Computed values

## clean (110) surface of tantalum, O atom (bonded to H and C, and to Ta of the surface) of intact adsorbed acetylacetone (enol), adsorbate coverage of 0.81 per nm²
r2SCAN ΔSCF on r2SCAN+rVV10 geometries results
remark: its lab check passed, but had no case like this
O 1s core-level binding energy (CLBE, Fermi-level reference, aligned to one measured peak): 533.63 eV

## aminated (001) surface of monoclinic HfO₂ with 3.8 bridging NH₂ and 3.8 bridging OH groups per nm², surface O atom (bonded to 2 Hf; accepting an H bond from N; 0.9 Å below the adsorbate-free surface's top heavy atom) beside reacted Sn(NMe2)4 (turned into C8H25N4Sn (with H from the slab, on Hf and N)), adsorbate coverage of 0.95 per nm²
HSE06 ΔSCF on r2SCAN+rVV10 geometries results
remark: its lab check passed, but had no case like this; the surface is metastable, as it has a lower form; other products may be lower
O 1s binding energy (referenced to the vacuum level of the adsorbate-free surface, calibrated to one measured line): 533.88 eV
O 1s core-level shift with respect to the substrate line: -0.81 eV